DFT results

InGaP2 [P3m1] by DFT-PBE -> m_h* (harmonic average over directions) 0.182 m₀